Computed values

Crystal	Space group	Case	Method	Harmonic mean of the directional hole effective masses [mₑ]
YScO4	Cm	+1% biaxial strain in the (001) plane, other dimensions held	rSCAN	1.957